Calculated properties

Compound & Case & Functional & Remark & Mean ICOHP of the intact O–Sr back bonds before modification, for surface O bonded to 1 H of the added atoms [eV] & ICOHP_avg,after of retained O–Sr back bonds for surface O coordinated by 1 added H [eV] \\
\hline
reconstructed hydroxylated tetragonal SrTiO$_3$(001) with SrO termination, μ2-OH bridging two Sr plus lattice OH, after adsorption of 1.7 HCl/nm² & 1.21 nm^2 surface supercell & r²SCAN+rVV10 & a rebuilt layer, which a real surface needn't reach; from a provisional projection & -1.12 & -0.87 \\